Q: What does harmonic transition-state theory on RPBE//rev-vdW-DF2 give for the surface reaction CH2C(CH)N* + O* ⟶ CHC(CH)N* + OH* on the Mo(111) slab?
A: The lg(kf/s⁻¹) at 200 °C, site-normalised, unit coverages is 0.3, the lg(kf/s⁻¹) at 300 °C, site-normalised, unit coverages is 2.5, the lg(kf/s⁻¹) at 400 °C, site-normalised, unit coverages is 4.1 and the 300 °C reverse rate constant per site at unit coverages, log10(k/s⁻¹) is 4.1.

Task: estimate the harmonic transition-state theory on r2SCAN+rVV10//rev-vdW-DF2 result for *SiI2OH → *SiI2 + *OH on the Si-terminated (110) facet of Mo3Si (remark: the same calculation in rev-vdW-DF2 missed its lab check on barriers).
Answer: log10(kf/s⁻¹) at 200 °C 1.4, log10(kf/s⁻¹) at 300 °C 3.3, log10(kf/s⁻¹) at 400 °C 4.7 and 300 °C reverse rate constant per site at unit coverages, log10(k/s⁻¹) 7.5

Q: What does harmonic transition-state theory on r2SCAN+rVV10//rev-vdW-DF2 give for the reaction Ta((CH3)3CN)(N(CH3)2)3(NH)* → Ta((CH3)3CN)(N(CH3)2)3* + NH* on N-terminated ε-TaN(10-11) (remark: the same calculation in rev-vdW-DF2 missed its lab check on barriers; the saddle has no imaginary mode on a rigid slab; the barrier may be too low, as DFT didn't follow the whole path)?
A: The log10(kf/s⁻¹) at 200 °C is 9.5, the log10(kf/s⁻¹) at 300 °C is 9.9, the log10(kf/s⁻¹) at 400 °C is 10.2 and the 300 °C reverse rate constant per site at unit coverages, log10(k/s⁻¹) is 5.5.

Task: estimate the harmonic transition-state theory on r2SCAN+rVV10//rev-vdW-DF2 result for *CH3C(CH)CH2 → *CH3C(C)CH2 + *H on Al3Ta(110) (Al-terminated) (remark: the same calculation in rev-vdW-DF2 missed its lab check on barriers).
Answer: log10(kf/s⁻¹) at 200 °C 6.3, log10(kf/s⁻¹) at 300 °C 7.5, log10(kf/s⁻¹) at 400 °C 8.4 and 300 °C reverse rate constant per site at unit coverages, log10(k/s⁻¹) 10.2

Task: estimate the harmonic transition-state theory on RPBE//rev-vdW-DF2 result for the decomposition of surface-bound CHCCHC to surface-bound CCHCC and hydrogen adatom on Co(0001).
Answer: log10(kf/s⁻¹) at 200 °C 1.4, log10(kf/s⁻¹) at 300 °C 3.6, log10(kf/s⁻¹) at 400 °C 5.1 and 300 °C reverse rate constant per site at unit coverages, log10(k/s⁻¹) 6.3

Q: What does harmonic transition-state theory on rev-vdW-DF2 give for the reaction CH2C(O)CH2O* + O* → CH2C(O)CHO* + OH* on Cu(111) (remark: this method missed its lab check on barriers)?
A: The lg(kf/s⁻¹) at 200 °C, site-normalised, unit coverages is 2.9, the lg(kf/s⁻¹) at 300 °C, site-normalised, unit coverages is 4.7, the lg(kf/s⁻¹) at 400 °C, site-normalised, unit coverages is 6.0 and the 300 °C reverse rate constant per site at unit coverages, log10(k/s⁻¹) is 1.6.

Q: What does harmonic transition-state theory on r2SCAN+rVV10//rev-vdW-DF2 give for cyclo[C(CHC)CHCHCHCH]_ads → cyclo[C(CHC)CCHCHCH]_ads + H_ads at the ruthenium (0001) surface (remark: the same calculation in rev-vdW-DF2 missed its lab check on barriers)?
A: The log10(kf/s⁻¹) at 200 °C is 0.8, the log10(kf/s⁻¹) at 300 °C is 3.0, the log10(kf/s⁻¹) at 400 °C is 4.5 and the 300 °C reverse rate constant per site at unit coverages, log10(k/s⁻¹) is 7.1.

Task: estimate the harmonic transition-state theory on r2SCAN+rVV10//rev-vdW-DF2 result for the reaction AlCl* + H* → Al* + HCl* on W(110) (remark: the same calculation in rev-vdW-DF2 missed its lab check on barriers).
Answer: lg(kf/s⁻¹) at 200 °C, site-normalised, unit coverages -13.7, lg(kf/s⁻¹) at 300 °C, site-normalised, unit coverages -9.0, lg(kf/s⁻¹) at 400 °C, site-normalised, unit coverages -5.6 and 300 °C reverse rate constant per site at unit coverages, log10(k/s⁻¹) 11.8

Task: estimate the harmonic transition-state theory on optB88-vdW//rev-vdW-DF2 result for the surface reaction CH3C(CH2)N* + O* ⟶ CH3C(CH)N* + OH* on the Ni(111) slab (remark: the same calculation in rev-vdW-DF2 missed its lab check on barriers).
Answer: lg(kf/s⁻¹) at 200 °C, site-normalised, unit coverages 0.3, lg(kf/s⁻¹) at 300 °C, site-normalised, unit coverages 2.6, lg(kf/s⁻¹) at 400 °C, site-normalised, unit coverages 4.2 and 300 °C reverse rate constant per site at unit coverages, log10(k/s⁻¹) 4.2

Task: estimate the harmonic transition-state theory on RPBE//rev-vdW-DF2 result for the scission of surface-bound PtCl into adsorbed Pt and Cl on the Si-terminated (011) plane of PtSi (Miller indices referred to axes with b < a < c) (remark: an earlier saddle may be higher).
Answer: log10(kf/s⁻¹) at 200 °C 6.6, log10(kf/s⁻¹) at 300 °C 7.5, log10(kf/s⁻¹) at 400 °C 8.2 and 300 °C reverse rate constant per site at unit coverages, log10(k/s⁻¹) 7.8

Task: estimate the harmonic transition-state theory on optB88-vdW//rev-vdW-DF2 result for the reaction Mo(NH2)Cl2* → Mo(HCl)(NH)Cl* on Mo/N-terminated β-Mo2N(001) (remark: the same calculation in rev-vdW-DF2 missed its lab check on barriers; only an estimate, as no saddle converged).
Answer: log10(kf/s⁻¹) at 200 °C -8.8, log10(kf/s⁻¹) at 300 °C -4.8, log10(kf/s⁻¹) at 400 °C -1.9 and log10(k_rev/s⁻¹) at 300 °C 8.7

Task: estimate the harmonic transition-state theory on r2SCAN+rVV10//rev-vdW-DF2 result for the NH* + O* → OH* + N* step on the Al/Ni-terminated (110) facet of NiAl (remark: the same calculation in rev-vdW-DF2 missed its lab check on barriers).
Answer: lg(kf/s⁻¹) at 200 °C, site-normalised, unit coverages -5.0, lg(kf/s⁻¹) at 300 °C, site-normalised, unit coverages -1.8, lg(kf/s⁻¹) at 400 °C, site-normalised, unit coverages 0.4 and 300 °C reverse rate constant per site at unit coverages, log10(k/s⁻¹) 4.1

Task: estimate the harmonic transition-state theory on RPBE//rev-vdW-DF2 result for the surface reaction RhCl(CO)2* + H* ⟶ Rh(CO)2* + HCl* on the Rh(111) slab (remark: no saddle, and the path may rise further).
Answer: lg(kf/s⁻¹) at 200 °C, site-normalised, unit coverages 1.2, lg(kf/s⁻¹) at 300 °C, site-normalised, unit coverages 3.8, lg(kf/s⁻¹) at 400 °C, site-normalised, unit coverages 5.5 and 300 °C reverse rate constant per site at unit coverages, log10(k/s⁻¹) 13.0

Task: estimate the harmonic transition-state theory on optB88-vdW//rev-vdW-DF2 result for the reaction NbH2Cp2* → NbHCp2* + H* on Si-terminated NbSi2(10-12) (remark: the same calculation in rev-vdW-DF2 missed its lab check on barriers).
Answer: log10(kf/s⁻¹) at 200 °C 8.6, log10(kf/s⁻¹) at 300 °C 9.5, log10(kf/s⁻¹) at 400 °C 10.1 and 300 °C reverse rate constant per site at unit coverages, log10(k/s⁻¹) 8.8

Task: estimate the harmonic transition-state theory on RPBE//rev-vdW-DF2 result for dissociation of adsorbed Ni(CH2CHCH2)2 into adsorbed Ni(CH2CHCH2)(CH2CHCH) and an adsorbed H atom on Ni-terminated δ-Ni2Si(100) (axes b < a < c).
Answer: log10(kf/s⁻¹) at 200 °C 7.5, log10(kf/s⁻¹) at 300 °C 8.5, log10(kf/s⁻¹) at 400 °C 9.2, 300 °C reverse rate constant per site at unit coverages, log10(k/s⁻¹) 8.5 and log10 of the reaction probability per gas-surface collision at 300 °C -0.1

Q: What does harmonic transition-state theory on r2SCAN+rVV10//rev-vdW-DF2 give for cyclo[C(CHCH2)CHCHCHCH]_ads → cyclo[C(CHCH)CHCHCHCH]_ads + H_ads at the iridium (111) surface (remark: the same calculation in rev-vdW-DF2 missed its lab check on barriers)?
A: The log10(kf/s⁻¹) at 200 °C is 7.7, the log10(kf/s⁻¹) at 300 °C is 8.7, the log10(kf/s⁻¹) at 400 °C is 9.4 and the 300 °C reverse rate constant per site at unit coverages, log10(k/s⁻¹) is 6.9.

Q: What does harmonic transition-state theory on RPBE//rev-vdW-DF2 give for I atom transfer from adsorbed SiFI to the Si-terminated (112) surface of tetragonal WSi2, leaving SiF* (remark: the saddle is mainly another motion than the bond's breaking)?
A: The log10(kf/s⁻¹) at 200 °C is 11.4, the log10(kf/s⁻¹) at 300 °C is 11.6 and the log10(kf/s⁻¹) at 400 °C is 11.7.

Task: estimate the harmonic transition-state theory on rev-vdW-DF2 result for SiHBr_ads → SiH_ads + Br_ads on silicon-terminated TiSi2(111) with the C54 structure (remark: this method missed its lab check on barriers).
Answer: log10(kf/s⁻¹) at 200 °C 7.7, log10(kf/s⁻¹) at 300 °C 8.6, log10(kf/s⁻¹) at 400 °C 9.2 and 300 °C reverse rate constant per site at unit coverages, log10(k/s⁻¹) 8.8

Q: What does harmonic transition-state theory on rev-vdW-DF2 give for the cyclo[CH(SiCl)CHCHCHCH](a) → cyclo[CH(Si)CHCHCHCH](a) + Cl(a) step on a CoSi2(111) slab with Si termination (remark: this method missed its lab check on barriers)?
A: The log10(kf/s⁻¹) at 200 °C is 6.9, the log10(kf/s⁻¹) at 300 °C is 8.3, the log10(kf/s⁻¹) at 400 °C is 9.3 and the 300 °C reverse rate constant per site at unit coverages, log10(k/s⁻¹) is 7.4.

Q: What does harmonic transition-state theory on r2SCAN+rVV10//rev-vdW-DF2 give for the reaction Al(N(CH3)2)3Br* → Al(N(CH3)2)2Br* + N(CH3)2* on Al-terminated γ-TiAl(110) (remark: the same calculation in rev-vdW-DF2 missed its lab check on barriers; the slab's lower magnetic state isn't used)?
A: The log10(kf/s⁻¹) at 200 °C is 7.0, the log10(kf/s⁻¹) at 300 °C is 8.0, the log10(kf/s⁻¹) at 400 °C is 8.8 and the 300 °C reverse rate constant per site at unit coverages, log10(k/s⁻¹) is 1.8.

Task: estimate the harmonic transition-state theory on rev-vdW-DF2 result for iodine transfer from adsorbed SiI3OCH(CH2N(CH3)2)(CH3) to the Si-terminated (111) face of NiSi2 (forming SiI2OCH(CH2N(CH3)2)(CH3)* + I*) (remark: this method missed its lab check on barriers).
Answer: log10(kf/s⁻¹) at 200 °C 10.9, log10(kf/s⁻¹) at 300 °C 11.3, log10(kf/s⁻¹) at 400 °C 11.6, 300 °C reverse rate constant per site at unit coverages, log10(k/s⁻¹) 0.6 and log10 of the reaction probability per gas-surface collision at 300 °C 0.0

Task: estimate the harmonic transition-state theory on r2SCAN+rVV10//rev-vdW-DF2 result for SiHOC(CH3)(CHC(CH3)(O))(ads) → acac(ads) + SiH(ads) on NiSi(111) (Ni/Si-terminated) (acac: acetylacetonate) (remark: the same calculation in rev-vdW-DF2 missed its lab check on barriers).
Answer: log10(kf/s⁻¹) at 200 °C 7.6, log10(kf/s⁻¹) at 300 °C 8.6, log10(kf/s⁻¹) at 400 °C 9.2 and 300 °C reverse rate constant per site at unit coverages, log10(k/s⁻¹) 0.5

Q: What does harmonic transition-state theory on RPBE//rev-vdW-DF2 give for the reaction CH3CHCH2* → CH3CHCH* + H* on Si-terminated IrSi(011) (axes b < a < c)?
A: The log10(kf/s⁻¹) at 200 °C is 5.9, the log10(kf/s⁻¹) at 300 °C is 7.1, the log10(kf/s⁻¹) at 400 °C is 8.0, the 300 °C reverse rate constant per site at unit coverages, log10(k/s⁻¹) is 7.8 and the log10 of the reaction probability per gas-surface collision at 300 °C is -9.2.

Q: What does harmonic transition-state theory on RPBE//rev-vdW-DF2 give for the carbon-depositing step CCN* → CN* + C* on mixed cobalt/silicon-terminated CoSi(100)?
A: The log10(kf/s⁻¹) at 200 °C is -3.1, the log10(kf/s⁻¹) at 300 °C is -0.1 and the log10(kf/s⁻¹) at 400 °C is 2.0.